Simulation summary

r2SCAN gives HfTa2N in P4/nmm a calculated band gap of 0.0 eV.
PBEsol gives the (103) surface of PrCr2Si2C in P4/mmm a surface energy of 2.0 J/m2.
r2SCAN+rVV10 gives CdZnInSbTe2 in Cc a density of 5.72 g/cm³, an energy above competing phases of 35 meV/atom and a cohesive energy of 2.63 eV/atom.
r2SCAN+rVV10 gives ScAlCO in P3m1 a magnetic moment of 0.0 μB/atom.